Computed values

a-SiO<sub>2</sub> (4.1 Si-CH<sub>3</sub>/nm²), N atom (in a molecule with no bond to the surface; bonded to 2 C and Hf; one of 4 alike) of intact adsorbed Hf(NEtMe)4, at a coverage of 0.69/nm² | r2SCAN+rVV10 (remark: one small patch, and a learned potential made the glass) | N–C bond length: 1.45 angstrom | N–Hf bond length: 2.04 angstrom | perpendicular height above the outermost heavy atom of the adsorbate-free substrate: 3.2 angstrom
bare RuAl(110), N atom (bonded to 2 C and Si, and to Ru of the surface) of intact adsorbed SiH3(NMe2), coverage 1.00 per nm² | r2SCAN+rVV10 (remark: at best metastable, as a reacted form is lower) | N–C bond length: 1.49 angstrom | N–Si bond length: 1.79 angstrom | adsorbate–substrate bond distance d(N–Ru): 2.31 angstrom | perpendicular height above the outermost heavy atom of the adsorbate-free substrate: 2.5 angstrom